Computed values

β-Si3N4(0001) with a NH2 coverage of 6.0 nm⁻² and a NH coverage of 6.0 nm⁻², etch step (*N)2SiF2 + HF(g) + NH3(g) → (*N)SiF3 + *NH + NH3(g) (HF breaking the Si-N back bond, with NH3 as the proton's relay; once the site has reacted with 1 HF; the site also has a dative bond to *NH2), cell area 1.50 nm² / ωB97M-V//r2SCAN+rVV10 (remark: not checked against measurements) / ΔEco-ads of the two molecules prior to reaction (negative means binding) -1.30 eV / reaction energy ΔE = E(separated products) − E(separated reactants) -0.71 eV / reaction energy before product desorption, relative to the separated reactants -1.08 eV
hydroxylated α-cristobalite SiO2(101) surface with a single-silanol density of 4.9 OH/nm², etch step (*CH2)(*O)2SiF + HF(g) + NH3(g) → (*O)2SiF2 + *CH3 + NH3(g) (HF breaking the Si-C back bond, with NH3 as the proton's relay; CH2 in place of one of the site's O neighbours), cell area 1.63 nm² / HSE06-D3(BJ)//r2SCAN+rVV10 (remark: not checked against measurements) / ΔEco-ads of the two molecules prior to reaction (negative means binding) -1.49 eV / reaction energy ΔE = E(separated products) − E(separated reactants) -0.41 eV / reaction energy before product desorption, relative to the separated reactants -0.99 eV / product desorption energy 0.58 eV
H-terminated Ge(110) (one H per surface Ge atom), etch step (*Ge)(*GeH)2GeH + HF(g) + H2O(g) → (*GeH)2GeHF + *GeH + H2O(g) (HF breaking the Ge-Ge back bond, with H2O as the proton's relay), in-plane cell area of 1.36 nm² / RPBE//r2SCAN+rVV10 (remark: not checked against measurements) / pre-reaction coadsorption energy of the two molecules (negative values indicate binding) -0.27 eV / reaction energy ΔEr (free reactants → free products) 0.35 eV / energy of the adsorbed products relative to the separated reactants 0.75 eV / desorption energy of the gas-phase product -0.41 eV